Calculated properties

1. amorphous InGaZnO4 cooled from the melt at 270 K/ps, Ga atom (bonded to 4 O; 2.52 Å from the defect) at an O vacancy (charge +2; the missing O was bonded to 1 Ga and 2 Zn; nearest metals Zn at 2.2 Å, Zn at 2.4 Å, Ga at 2.5 Å, Ga at 2.7 Å and Ga at 2.7 Å): r2SCAN (remark: such values missed their lab check; a learned potential made the glass; includes a lasting rearrangement of the glass) ⁷¹Ga quadrupolar coupling constant C_Q 26.6 MHz, electric-field-gradient (EFG) asymmetry η 0.01